## a free-standing (100) film of 4 cation layers cut from monoclinic (P21/c) HfO2, bare
one-shot HSE06 on r2SCAN+rVV10 orbitals and geometries results
remark: this method missed its lab check; the k-mesh can miss a band edge
ionisation energy I from bulk Ev (mean of top and bottom faces): 8.68 eV

## polar o-phase (Pca21) Hf0.5Zr0.5O2 (001) film with 2 layers of metal ions and vacuum on both sides, polar along c, alternating Hf/Zr cation planes, lateral lattice relaxed (areas as cut), bare surfaces named after the polarization direction as cut
HSE06 on r2SCAN+rVV10 geometries results
remark: not checked against measurements; the film left that phase as it relaxed, and what it became depends on the search; the k-mesh can miss a band edge
ionization energy at the positive polar face: 9.44 eV
IE of the P⁻ face: 9.44 eV
χ (P⁺ surface): 2.97 eV
electron affinity (negative polarization face): 2.97 eV
calculated band-gap energy (counting any surface states): 6.47 eV

## free-standing ZrO2 slab (parent phase: monoclinic P21/c, orientation: (010), cation layers: 6), biaxial strain ε = +1.5%, bare surfaces
HSE06 on r2SCAN+rVV10 geometries results
remark: not checked against measurements; the k-mesh can miss a band edge
E_vac − E_VBM averaged over both surfaces: 8.79 eV
mean of the top- and bottom-surface EAs: 3.73 eV
calculated band-gap energy (counting any surface states): 5.06 eV